Formula	Symmetry	Case	Theory	Result
dolomite-type MgCd(CO3)2	-	-	hybrid DFT (HSE06)	calculated band gap 5.8 eV
IrZn	P-6m2	(10-11) surface	DFT (r2SCAN)	surface energy per unit area 2.1 J/m^2